First-principles data

KNaPuSe3 (No. 11) by r2SCAN+rVV10 → nearest neighbours (Pu–Se) 2.70 Å, nearest neighbours (Na–Se) 2.95 Å, nearest neighbours (K–Se) 3.19 Å
AuRhS2 (No. 166) by r2SCAN → bulk over shear modulus 3.17, longitudinal sound speed 4.55 km/s, transverse sound speed 2.14 km/s, mean sound speed 2.41 km/s, Debye temperature 269 K, minimum lattice thermal conductivity 0.69 W/(m K)